Na$_{4}$UO$_{5}$ (space group I4/m, tetragonal)
functional: r²SCAN0
calculated bandgap energy: 5.06 eV